DFT results

Q: What does r2SCAN+D3(BJ)-ATM give for the (0001) surface of Sc6Sn2O (P-3m1) (5.1 Å film)?
A: The theoretical band gap is 0.00 eV.

Q: What does PBEsol give for monoclinic SnPbSi4Ge6 (No. 5)?
A: The theoretical band gap is 0.17 eV.

Task: estimate the PBEsol result for a monoclinic Pt3Ni7(100) slab (No. 12) (12.8-Å-thick slab).
Answer: theoretical band gap 0.00 eV

Task: estimate the HSE06 result for the (010) surface of Ti6MoCo5 (Cmmm) (6.3 Å film).
Answer: theoretical band gap 0.00 eV

Q: What does HSE06 give for an orthorhombic ZrAgAl(100) slab (No. 63) (9.3-Å-thick slab)?
A: The theoretical band gap is 0.00 eV.

Task: estimate the r2SCAN+rVV10 result for a rhombohedral ScZrPSe(11-20) slab (No. 160) (5.5-Å-thick slab).
Answer: theoretical band gap 0.00 eV

Q: What does PBEsol+DMFT give for a tetragonal Hf2TiCrN4(100) slab (No. 119) (8.8-Å-thick slab)?
A: The theoretical band gap is 0.00 eV.

Task: estimate the MGGAC result for a tetragonal Zr2MoCu(110) slab (No. 123) (9.4-Å-thick slab).
Answer: theoretical band gap 0.00 eV

Q: What does PBEsol give for ZnSn2Bi (R3m)?
A: The theoretical band gap is 0.00 eV.

Q: What does rev-vdW-DF2 give for a sheet of HfSn4SSe9 (Cm) (1 layer)?
A: The theoretical band gap is 0.34 eV.

Task: estimate the r2SCAN result for a cubic RhCoZnAl(110) slab (No. 216) (8.2-Å-thick slab).
Answer: theoretical band gap 0.00 eV

Task: estimate the r2SCAN result for a tetragonal Cs5AgBr4(110) slab (No. 139) (7.2-Å-thick slab).
Answer: theoretical band gap 2.41 eV

Q: What does PBEsol give for a hexagonal SrAuAg(11-20) slab (No. 187) (4.7-Å-thick slab)?
A: The theoretical band gap is 0.00 eV.

Task: estimate the TASK result for a tetragonal actinium oxybromide(100) slab (No. 129) (10.7-Å-thick slab) (remark: doubtful: the result may have an error that comes from the set-up or the analysis).
Answer: theoretical band gap 5.31 eV

Task: estimate the HSE06 result for orthorhombic Ta4ReWMn2 (No. 25).
Answer: theoretical band gap 0.00 eV

Q: What does HSE06 give for the (10-10) surface of NbMo6 (R-3) (10.2 Å film)?
A: The theoretical band gap is 0.00 eV.